DFT results

crystal, symmetry, theory, computed band gap [eV], lab value
Cs₃S₄Ta, "Pnma, orthorhombic", HSE06, 4.0, -
BaBeO₆Si₂, "P2₁, monoclinic", HSE06, 7.1, -
Te₄TiTl₄, "P2₁/c, monoclinic", HSE06, 2.0, -
Ca₄CdMgP₄, "Cm, monoclinic", HSE06, 2.1, -
H₆Li₂MgRu, "P-31m, trigonal", HSE06, 3.8, -
rhombohedral FeF3, R-3c, HSE06, 5.5, -
Cs2KAuF6, P4/m, HSE06, 2.5, -
LiSrBi, P63/mmc, HSE06, 1.2, -
AgPPt₅, "P4/mmm, tetragonal", r2SCAN, 0.0, -
CoTa₃Te, "P4/nmm, tetragonal", r²SCAN+rVV10, 0.0, -
spinel CdCr₂O₄, -, r²SCAN+rVV10, 2.2, -
BiO₄Ta, "Cmc2₁, orthorhombic", DD-r²SCANH with spin-orbit coupling, 4.1, BiO4Ta (phase not stated): band gap 2.6 eV